DFT results

Crystal	Symmetry	Case	Theory	Remark	Result
HfO2/SiO2 on strained Si0.75Ge0.25(001) with the in-plane lattice constant of Si	-	O atom (bonded to 2 Si at 1.68 Å with an angle of 158°; 1.2 Å from the defect's centre; 0.5 Å into the Si0.75Ge0.25 from the Si0.75Ge0.25/SiO2 interface at the channel's upper face) at a Si vacancy (charge 0; 1.7 Å into the Si0.75Ge0.25 from the Si0.75Ge0.25/SiO2 interface at the channel's upper face) in a stack	HSE06 ΔSCF	atoms' shifts narrowly missed their lab check; one small model of the interface; the alloy is an ordered stand-in; atoms move off their sites; includes this model's interface dipole	O 1s binding energy shift with respect to the average peak position within the amorphous SiO2 on top of the channel without the defect -0.98 eV
ZnO	-	gallium replacing zinc next to copper replacing zinc, charge 0, atom: O with 1 Ga at 1.83 Å, 2 Zn at 1.97 Å and 1 Cu at 2.38 Å, 1.8 Å from the defect	HSE06 ΔSCF on r2SCAN geometries	such values missed their lab check	change in oxygen 1s binding energy from its perfect-crystal value -0.02 eV
a-Al2O3/a-InGa3Zn2O8 stack	-	O atom (bonded to 3 Al at 1.79 to 1.82 Å; 2.6 Å from the defect's centre; 5.3 Å into the amorphous Al2O3 from the other interface) at an O vacancy with added N (charge 0; spin moment 1 μB; 5.2 Å into the amorphous Al2O3 from the interface) in a stack	HSE06 ΔSCF	atoms' shifts narrowly missed their lab check; one small model of the interface; the mean of any spin-split line; includes a wider rearrangement of the stack	O 1s CLS vs. mean BE inside defect-free a-Al2O3 -0.14 eV
amorphous 2:1:3 indium-gallium-zinc oxide	-	O atom (neighbours Ga at 1.93 Å (which has 4 O), In at 2.08 Å (5 O), In at 2.23 Å (6 O); 1.95 Å from the defect) at an O vacancy (charge +2; the missing O was bonded to 3 In and 1 Zn; nearest metals In at 2.1 Å, In at 2.4 Å, In at 2.7 Å, Zn at 2.8 Å and Zn at 3.4 Å)	LAK ΔSCF on r2SCAN geometries	not checked against measurements; a learned potential made the glass; includes a lasting rearrangement of the glass; without the cell's charged background, about 0.2 eV higher per unit of positive charge	O 1s BE shift vs. mean O BE of the defect-free film 0.32 eV
amorphous InZnO_x (In/Zn = 2/1)	-	O atom (of a hydroxyl; neighbours Zn at 1.98 Å (which has 5 O), Zn at 2.19 Å (5 O), In at 2.28 Å (4 O); H at 0.976 Å; 0.98 Å from the defect) at interstitial H (charge -1; as a hydroxyl; nearest metals Zn at 2.5 Å, Zn at 2.7 Å, In at 2.7 Å, In at 3.0 Å and In at 3.0 Å)	LAK ΔSCF on r2SCAN geometries	a learned potential made the glass; the structure isn't a minimum in HSE06; it may ionize in a larger cell; metals trap two of the electrons, and in HSE06 such forms are almost never as stable as charge +1; includes a lasting rearrangement of the glass; without the cell's charged background, about 0.2 eV higher per unit of positive charge	O 1s BE shift vs. mean O BE of the defect-free film 0.95 eV
amorphous InGaO_x (In/Ga = 3/1)	-	O atom (neighbours In at 2.10 Å (which has 5 O), In at 2.13 Å (4 O), In at 2.19 Å (6 O), In at 2.27 Å (7 O); 2.68 Å from the defect) at an O vacancy holding one H (charge +1; as H on metal; the missing O was bonded to 4 In; nearest metals In at 1.9 Å, In at 2.3 Å, In at 2.6 Å, In at 2.8 Å and In at 3.3 Å)	r2SCAN ΔSCF	not checked against measurements; a learned potential made the glass; without the cell's charged background, about 0.2 eV higher per unit of positive charge	O 1s BE shift vs. mean O BE of the defect-free film 0.51 eV
antiferrodistortive SrTiO3	-	interstitial hydrogen next to aluminum replacing titanium, charge 0, atom: O with 1 H at 0.97 Å, 1 Al at 1.95 Å, 1 Ti at 2.23 Å and 4 Sr at 2.65 to 3.00 Å, 1.0 Å from the defect	r2SCAN ΔSCF	such values missed their lab check	O 1s binding energy shift with respect to the corresponding site in the pristine bulk 2.23 eV; O 1s core-level shift with respect to the site-averaged pristine bulk value 2.24 eV; initial-state contribution to the O 1s core-level shift relative to the same site in the perfect crystal 1.08 eV; ΔE_B(O 1s) due to final-state effects (vs. the same site in the pristine host) 1.15 eV
amorphous SiO2 on β-Ga2O3(-201)	-	O atom (bonded to 2 Si at 1.64 to 1.66 Å with an angle of 131°; 5.0 Å from the defect's centre; 1.5 Å into the amorphous SiO2 from the interface) at interstitial H (charge +1; 0.3 Å into the β-Ga2O3 from the interface) in a stack	HSE06 ΔSCF	atoms' shifts narrowly missed their lab check; one small model of the interface; a lower structure may be missing	O 1s core-level shift (CLS) referenced to the same atom in the defect-free cell 0.30 eV
amorphous HfO2 on amorphous Al2O3	-	O atom (bonded to 2 Al at 1.75 to 1.76 Å and 1 Hf at 2.11 Å; 2.4 Å from the defect's centre; 0.9 Å into the amorphous Al2O3 from the interface) at interstitial H (charge -1; 0.1 Å into the amorphous HfO2 from the interface) in a stack	r2SCAN ΔSCF on HSE06 geometries	atoms' shifts narrowly missed their lab check; one small model of the interface; includes a wider rearrangement of the stack	O 1s CLS vs. mean BE inside defect-free a-Al2O3 0.11 eV
monoclinic HfO2	P21/c	S on O's site next to interstitial H, charge +3, on the O site with 3 Hf at 2.04 to 2.14 Å, atom: O with 1 H at 0.98 Å, 3 Hf at 2.23 to 2.29 Å, 1 O at 2.55 Å and 1 S at 2.61 Å, 1.0 Å from the defect	r2SCAN ΔSCF	such values missed their lab check	O 1s binding energy shift with respect to the corresponding site in the pristine bulk 2.50 eV; O 1s core-level shift with respect to the site-averaged pristine bulk value 2.26 eV; initial-state contribution to the O 1s core-level shift relative to the same site in the perfect crystal 1.96 eV; ΔE_B(O 1s) due to final-state effects (vs. the same site in the pristine host) 0.54 eV
hexagonal La2O3	P-3m1, no. 164	interstitial hydrogen next to silicon replacing lanthanum, charge 0, atom: O with 1 Si at 1.65 Å and 3 La at 2.67 to 2.75 Å, 1.6 Å from the defect	HSE06 ΔSCF on r2SCAN geometries	such values missed their lab check	O 1s binding energy shift with respect to the corresponding site in the pristine bulk 1.21 eV; O 1s core-level shift with respect to the site-averaged pristine bulk value 1.34 eV
beta-Ga2O3	C2/m	In on Ga's site next to a vacancy of Ga, charge -3, on the Ga site with 4 O at 1.84 to 1.87 Å, the Ga site with 4 O at 1.84 to 1.87 Å, the Ga site with 4 O at 1.84 to 1.87 Å and the Ga site with 6 O at 1.94 to 2.08 Å, atom: O with 3 Ga at 1.98 to 2.02 Å and 1 In at 2.11 Å, 1.9 Å from the defect	PBEsol ΔSCF on r2SCAN geometries	such values missed their lab check	O 1s binding energy shift with respect to the corresponding site in the pristine bulk -1.46 eV; O 1s core-level shift with respect to the site-averaged pristine bulk value -1.35 eV
cubic Sc2O3	-	zirconium replacing scandium next to magnesium replacing scandium, charge 0, on the Sc site with 6 O at 2.12 Å and the Sc site with 6 O at 2.08 to 2.16 Å, atom: O with 1 Zr at 2.05 Å, 2 Sc at 2.10 to 2.17 Å and 1 Mg at 2.17 Å, 2.1 Å from the defect	PBEsol ΔSCF on r2SCAN geometries	such values missed their lab check	change in oxygen 1s binding energy from its perfect-crystal value 0.16 eV
SiO2 on the basal planes of 4H-SiC	-	O atom (bonded to 2 Si at 1.61 to 1.62 Å with an angle of 156°; 3.1 Å from the defect's centre; 2.0 Å into the amorphous SiO2 from the interface at the C face (000-1) of 4H-SiC) at a C dangling bond (backed by three Si) with P in place of the C (charge 0; 0.3 Å into the 4H-SiC from the interface at the C face (000-1) of 4H-SiC) in a stack	PBEsol ΔSCF on HSE06 geometries	atoms' shifts narrowly missed their lab check; one small model of the interface	O 1s core-level shift (CLS) referenced to the same atom in the defect-free cell -0.18 eV; O 1s initial-state shift referenced to the same atom without the defect -0.13 eV; final-state relaxation contribution to the O 1s BE shift vs. the same atom with no defect -0.05 eV
rutile TiO2	P42/mnm, no. 136	gallium replacing titanium next to aluminum replacing titanium, charge -2, atom: O with 1 Ti at 1.85 Å, 1 Al at 1.89 Å and 1 Ga at 1.97 Å, 1.9 Å from the defect	HSE06 ΔSCF on r2SCAN geometries	such values missed their lab check	change in oxygen 1s binding energy from its perfect-crystal value -0.07 eV
α-cristobalite SiO2(101) with 4.9 single silanols per nm²	-	O atom (bonded to C and Ta; one of 5 alike) of intact adsorbed Ta(OEt)5, coverage 0.61 per nm²	r2SCAN ΔSCF on r2SCAN+rVV10 geometries	not checked against measurements	core-level O 1s binding-energy shift (relative to O bonded to C and Ta in gaseous Ta(OEt)5) -0.16 eV; initial-state part of the O 1s shift (relative to O bonded to C and Ta in gaseous Ta(OEt)5) 0.53 eV
amorphous 10:1:1 indium-gallium-zinc oxide	-	O atom (neighbours Ga at 1.92 Å (which has 4 O), In at 2.10 Å (6 O), In at 2.13 Å (5 O); 2.61 Å from the defect) at interstitial H (charge -1; as H on metal; nearest metals Ga at 1.6 Å, In at 2.9 Å, In at 3.1 Å, Zn at 3.2 Å and In at 3.3 Å)	HSE06 ΔSCF on r2SCAN geometries	not checked against measurements; a learned potential made the glass; the structure isn't a minimum in HSE06; usually not the lowest form at this charge; without the cell's charged background, about 0.2 eV higher per unit of positive charge	O 1s BE shift vs. mean O BE of the defect-free film -0.10 eV
clean (110) surface of tantalum	-	O atom (in CO; bonded to C, and to 2 Ta of the surface) of the adsorbed product of the step Mo(CO)6 → Mo(CO)5* + CO*, areal coverage of 0.81 per square nanometer	r2SCAN ΔSCF on r2SCAN+rVV10 geometries	not checked against measurements; the product may have lower forms	core-level shift (CLS) of O 1s, after addition of the surface's pre-adsorption work function, with respect to O bound to C in the free hexacarbonylmolybdenum(0) molecule -3.25 eV; initial-state part of the O 1s shift (relative to O bonded to C in gaseous hexacarbonylmolybdenum, after adding the adsorbate-free surface's work function) -0.34 eV; final-state (screening) part of the O 1s shift (relative to O bonded to C in gaseous hexacarbonylmolybdenum, after adding the adsorbate-free surface's work function) -2.91 eV
amorphous Ga-Zn oxide (Ga:Zn = 1:1)	-	O atom (neighbours Ga at 1.83 Å (which has 4 O), Ga at 1.93 Å (4 O), Ga at 1.97 Å (4 O); 2.11 Å from the defect) at an O vacancy (charge +2; the missing O was bonded to 2 Ga and 1 Zn; nearest metals Ga at 1.8 Å, Zn at 2.5 Å, Ga at 2.6 Å, Ga at 2.7 Å and Ga at 3.4 Å)	LAK ΔSCF on r2SCAN geometries	not checked against measurements; a learned potential made the glass; includes a lasting rearrangement of the glass; without the cell's charged background, about 0.2 eV higher per unit of positive charge	O 1s BE shift vs. mean O BE of the defect-free film 1.27 eV
o-Hf0.5Zr0.5O2(100)/a-SiO2 heterostructure	-	O atom (bonded to 2 Hf at 2.07 to 2.32 Å and 2 Zr at 2.10 to 2.28 Å; 2.5 Å from the defect's centre; 5.4 Å into the orthorhombic Hf0.5Zr0.5O2 from the interface) at an O vacancy (charge 0; 4.5 Å into the orthorhombic Hf0.5Zr0.5O2 from the interface) in a stack	HSE06 ΔSCF	atoms' shifts narrowly missed their lab check; one small model of the interface; the alloy is an ordered stand-in	O 1s core-level shift (CLS) referenced to the same atom in the defect-free cell 0.01 eV
monoclinic HfO2(001) on amorphous SiO2	-	O atom (bonded to 2 Hf at 1.92 to 1.95 Å with an angle of 131°; 5.0 Å from the defect's centre; 0.2 Å into the monoclinic HfO2 from the interface) at interstitial H (charge -1; 1.5 Å into the amorphous SiO2 from the interface) in a stack	r2SCAN ΔSCF on HSE06 geometries	atoms' shifts narrowly missed their lab check; one small model of the interface; atoms move off their sites	O 1s core-level shift (CLS) referenced to the same atom in the defect-free cell -1.81 eV
amorphous 1:1:2 indium-gallium-zinc oxide	-	O atom (neighbours Zn at 1.87 Å (which has 3 O), Zn at 1.96 Å (4 O), Zn at 1.97 Å (5 O), In at 2.26 Å (5 O); 2.96 Å from the defect) at an O vacancy (charge +2; the missing O was bonded to 1 Ga and 2 Zn; nearest metals Zn at 2.4 Å, Zn at 2.5 Å, Ga at 3.0 Å, Zn at 3.1 Å and Ga at 3.3 Å)	LAK ΔSCF on r2SCAN geometries	not checked against measurements; a learned potential made the glass; without the cell's charged background, about 0.2 eV higher per unit of positive charge	O 1s BE shift vs. mean O BE of the defect-free film 0.49 eV
amorphous HfO2 on amorphous InGa3Zn2O8	-	O atom (bonded to 2 Ga at 1.86 to 1.93 Å and 1 Hf at 2.09 Å; 2.9 Å from the defect's centre; 0.7 Å into the amorphous InGa3Zn2O8 from the interface) at a Ga vacancy with added 2 H (charge -1; 2.9 Å into the amorphous InGa3Zn2O8 from the interface) in a stack	PBEsol ΔSCF on HSE06 geometries	atoms' shifts narrowly missed their lab check; one small model of the interface; includes a wider rearrangement of the stack	O 1s core-level shift (CLS) referenced to the same atom in the defect-free cell 0.65 eV; O 1s initial-state shift referenced to the same atom without the defect 0.45 eV; final-state relaxation contribution to the O 1s BE shift vs. the same atom with no defect 0.20 eV
pristine CoSi2(111) terminated by a complete Si–Co–Si triple layer	-	O atom (bonded to W, and to Si of the surface) of intact adsorbed WOCl4, areal coverage of 0.91 per square nanometer	PBEsol ΔSCF on r2SCAN+rVV10 geometries	not checked against measurements; partly dissociated, with a bond stretched by over 18%; at best metastable, as a reacted form is lower	BE(O 1s) + Φ(adsorbate-free surface) − BE(O 1s, O bonded to W in WOCl4 gas) -2.67 eV
amorphous ZrO2 on amorphous Al2O3	-	O atom (bonded to 3 Zr at 1.96 to 2.27 Å; 1.7 Å from the defect's centre; 0.5 Å into the amorphous ZrO2 from the interface) at an O vacancy (charge +2; 0.9 Å into the amorphous Al2O3 from the interface) in a stack	r2SCAN ΔSCF on HSE06 geometries	atoms' shifts narrowly missed their lab check; one small model of the interface; includes a wider rearrangement of the stack; atoms move off their sites	O 1s CLS vs. mean BE inside defect-free a-ZrO2 0.34 eV
amorphous InGaO_x (In/Ga = 1/2)	-	O atom (of a hydroxyl; neighbours Ga at 1.88 Å (which has 5 O), Ga at 1.88 Å (5 O); H at 0.977 Å; 0.98 Å from the defect) at interstitial H (charge -1; as a hydroxyl; nearest metals Ga at 2.4 Å, Ga at 2.4 Å, Ga at 2.5 Å, In at 2.6 Å and Ga at 3.1 Å)	r2SCAN ΔSCF	a learned potential made the glass; metals trap two of the electrons, and in HSE06 such forms are almost never as stable as charge +1; includes a lasting rearrangement of the glass; without the cell's charged background, about 0.2 eV higher per unit of positive charge	O 1s BE shift vs. mean O BE of the defect-free film 0.80 eV
a-La2O3/a-HfO2 stack	-	O atom (bonded to 4 La at 2.27 to 2.55 Å; 4.4 Å from the defect's centre; 5.0 Å into the amorphous La2O3 from the interface) at an O vacancy (charge 0; 3.5 Å into the amorphous La2O3 from the interface) in a stack	r2SCAN ΔSCF on HSE06 geometries	atoms' shifts narrowly missed their lab check; one small model of the interface; includes a wider rearrangement of the stack; atoms move off their sites; the atoms were relaxed in a higher electronic state	O 1s CLS vs. mean BE inside defect-free a-La2O3 -0.31 eV
amorphous InZnO_x (In/Zn = 5/1)	-	O atom (neighbours Zn at 1.92 Å (which has 4 O), In at 2.05 Å (5 O), In at 2.12 Å (5 O); 2.47 Å from the defect) at an O vacancy (charge +2; the missing O was bonded to 3 In; nearest metals In at 2.2 Å, In at 2.4 Å, In at 2.7 Å, Zn at 2.9 Å and In at 3.4 Å)	r2SCAN ΔSCF	not checked against measurements; a learned potential made the glass; without the cell's charged background, about 0.2 eV higher per unit of positive charge	O 1s BE shift vs. mean O BE of the defect-free film 0.35 eV
amorphous 1:3:6 indium-gallium-zinc oxide	-	O atom (neighbours Ga at 1.83 Å (which has 4 O), Zn at 1.90 Å (4 O), Zn at 2.08 Å (4 O); 2.6 Å from the defect) at an O vacancy with one H 2.5 Å away (charge -1; as H on metal; the missing O was bonded to 1 Ga and 2 Zn; the metals nearest to the vacant site are Zn at 1.3 Å, Ga at 1.7 Å, Ga at 2.8 Å, Zn at 2.9 Å and Zn at 3.4 Å)	HSE06 ΔSCF on r2SCAN geometries	not checked against measurements; a learned potential made the glass; metals trap two of the electrons, and in HSE06 such forms are almost never as stable as charge +1; without the cell's charged background, about 0.2 eV higher per unit of positive charge	O 1s BE shift vs. mean O BE of the defect-free film -0.53 eV
amorphous GaZnO_x (Ga/Zn = 5/1)	-	O atom (neighbours Ga at 1.80 Å (which has 3 O), Ga at 1.93 Å (4 O), Ga at 1.99 Å (5 O); 2.01 Å from the defect) at an O vacancy holding one H (charge +1; as H on metal; the missing O was bonded to 3 Ga and 1 Zn; nearest metals Ga at 1.7 Å, Ga at 2.1 Å, Ga at 2.3 Å, Zn at 2.8 Å and Ga at 3.5 Å)	r2SCAN ΔSCF	not checked against measurements; a learned potential made the glass; without the cell's charged background, about 0.2 eV higher per unit of positive charge	O 1s BE shift vs. mean O BE of the defect-free film 0.68 eV
amorphous GaZnO_x (Ga/Zn = 1/5)	-	O atom (of a hydroxyl; neighbours Zn at 2.01 Å (which has 4 O), Zn at 2.04 Å (4 O), Zn at 2.11 Å (4 O); H at 0.992 Å; 0.99 Å from the defect) at interstitial H (charge -1; as a hydroxyl; nearest metals Zn at 2.4 Å, Ga at 2.4 Å, Zn at 2.5 Å, Zn at 2.7 Å and Zn at 2.7 Å)	LAK ΔSCF on r2SCAN geometries	a learned potential made the glass; metals trap two of the electrons, and in HSE06 such forms are almost never as stable as charge +1; includes a lasting rearrangement of the glass; without the cell's charged background, about 0.2 eV higher per unit of positive charge	O 1s BE shift vs. mean O BE of the defect-free film 0.76 eV
non-crystalline InGaZnO4	-	O atom (neighbours Ga at 1.84 Å (which has 4 O), In at 2.12 Å (5 O), In at 2.16 Å (5 O); 3.27 Å from the defect) at an O vacancy with one H 3.4 Å away (charge -1; as H on metal; the missing O was bonded to 3 In and 1 Ga; the metals nearest to the vacant site are Ga at 1.5 Å, Zn at 1.9 Å, Ga at 2.2 Å, Zn at 3.2 Å and Ga at 3.3 Å)	r2SCAN ΔSCF	not checked against measurements; a learned potential made the glass; metals trap two of the electrons, and in HSE06 such forms are almost never as stable as charge +1; without the cell's charged background, about 0.2 eV higher per unit of positive charge	O 1s BE shift vs. mean O BE of the defect-free film -0.08 eV